Computed values

TiAl (C2/m, no. 12) by optB86b-vdW -> density of states N(E) averaged over approximately EF ± 0.2 eV 0.650 states/eV per atom, mean Fermi velocity ⟨vF⟩ 3.318 10⁵ m/s
Ga4TeSeS2, sheet by r²SCAN -> heat of formation -0.6 eV atom⁻¹
wurtzite AlAs (P63mc, no. 186), neutral interstitial arsenic, Al-rich limit, 36-atom supercell by DFT-LDA (remark: doubtful: it includes the strain energy of another functional's geometry) -> formation energy 3.5 eV
GeBi2Te4 (R3m, no. 160) by rVV10 -> unit-cell edge length a 4.422 Å, unit-cell parameter c 42.31 Å
HfWO4 (Pc, no. 7) by PET-OMat-S (machine-learned potential) -> cell volume per atom 12 Å^3/atom
C15 ScAl2, hafnium substituting for scandium, 1 of 8 replaced by r2SCAN+SOC -> density of states N(E) averaged over approximately EF ± 0.4 eV 0.463 states/eV per atom
Y2ScNbO7 (Cm), (010) surface, 9.6 Å film by GGA-PBE -> surface energy γ 1.2 J/m2
LuN, (001) film, about 10 Å thick, with Sc for the outermost Lu by GGA-PBEsol -> E_vac − E_VBM 3.6 eV